Q: What does r2SCAN meta-GGA give for hexagonal Hf2Co3Al (P63/mmc) (remark: metallic, and in good metals electrons carry most of the heat)?
A: The bulk-to-shear modulus ratio is 2.12, the longitudinal sound velocity v_L is 4.77 km s⁻¹, the v_t is 2.57 km s⁻¹, the average elastic wave velocity v_m is 2.87 km s⁻¹, the θ_D is 356 K and the minimum lattice thermal conductivity is 0.96 W/mK.